{"formula": "Fe(101̄0) surface", "sg": "P6/mmm", "case": "film thickness 7.8 Å", "xc": "PBEsol", "remark": "doubtful", "vacuum work function [eV]": 4.3, "experiment": "Fe (Im-3m): work function = 4.31 eV (recommended value for pure surface)"}
{"formula": "manganese sulfide (MnS₂)", "case": "sheet", "xc": "r²SCAN+rVV10", "largest atomic spin magnetic moment [μB]": 3.103}
{"formula": "Sc₂RuZn₄ intermetallic", "sg": "P4/nmm", "xc": "r²SCAN+SOC", "density of states N(E) averaged over approximately EF ± 0.4 eV [states/eV per atom]": 0.246}
{"formula": "BiSbV₂O₈", "sg": "Pnc2", "xc": "PBEsol", "remark": "doubtful: two programs disagree under PBEsol", "electron effective mass [m₀]": 1.95}
{"formula": "scandium niobium silicide (ScNbSi)", "sg": "I4/mmm", "xc": "HSE06", "density of states N(E) averaged over approximately EF ± 0.2 eV [states/eV per atom]": 0.817}
{"formula": "TiNbWN3", "sg": "P3m1", "case": "neutral N vacancy (next to 3 Nb and 3 Ti), 24-atom cell, from the pure elements", "xc": "PET-OMat-S (machine-learned potential)", "formation enthalpy [eV]": 3.7}
{"formula": "mercury zinc sulfide (HgZnS₂)", "sg": "Pmc2₁", "xc": "PBEsol", "electron effective mass [m₀]": 0.08}
{"formula": "Ba4Ag2N", "case": "(010) film, about 12 Å thick (on the ordered crystal's own axes), with Sr for the outermost Ba", "xc": "GAM", "density of states N(E) averaged over approximately EF ± 0.2 eV [states/eV per atom]": 0.876}
{"formula": "Ca₃Pd intermetallic", "sg": "Pnma", "xc": "TM", "density of states N(E) averaged over approximately EF ± 0.4 eV [states/eV per atom]": 0.685}
{"formula": "Nb₃V₃CoRh intermetallic", "sg": "R3", "xc": "PET-OMat-S (machine-learned potential)", "average volume per atom [Å³ per atom]": 15}
{"formula": "copper mercury aluminum selenide (CuHg₂AlSe₄)", "sg": "I4̄", "xc": "HSE06", "electron effective mass [m₀]": 0.08}
{"formula": "Ag₂TeI₄", "sg": "I4/m", "xc": "HSE06", "calculated bandgap energy [eV]": 2.4}
{"formula": "SrMg₂Cu₂Sn₂ intermetallic", "sg": "R3̄m", "xc": "HSE06", "density of states N(E) averaged over approximately EF ± 0.4 eV [states/eV per atom]": 0.175}
{"formula": "GaAl₄AsSb₄(100) surface", "sg": "Imm2", "case": "film thickness 8.6 Å", "xc": "rev-vdW-DF2", "ionisation energy [eV]": 5.1}
{"formula": "MgRuCoSi", "sg": "F-43m", "case": "(110) surface, 8.2 Å film", "xc": "BEEF-vdW", "density of states N(E) averaged over approximately EF ± 0.2 eV [states/eV per atom]": 0.903}
{"formula": "B2 NiAl", "sg": "Pm-3m", "xc": "v2-sregTM", "density of states N(E) averaged over approximately EF ± 0.4 eV [states/eV per atom]": 0.455}